Computed values

compound & symmetry & method & average volume per atom [Å³ per atom] \\
\hline
ordered PbS$_{0.5}$Se$_{0.5}$ & P3m1, no. 156 & PET-OMat-S (machine-learned potential) & 35 \\
CuPt-ordered In2AsSb & R3m & SevenNet-l3i5 (machine-learned potential) & 33 \\